DFT results

rutile TiO₂, vanadium incorporated on the Ti sublattice, charge -1, spin 1, about D2h symmetry, nucleus: Ti with 6 O at 1.92 to 2.02 Å, 3.54 Å from the atom with the most spin, mean of 4 alike / r2SCAN on HSE06 geometries (remark: hardly checked against measurements for such a metal; in a test radical the isotropic part was over 25% off the all-electron value) / isotropic ⁴⁷Ti hyperfine coupling a -0.93 MHz / axial ⁴⁷Ti hyperfine coupling b (A∥ = a + 2b) -0.24 MHz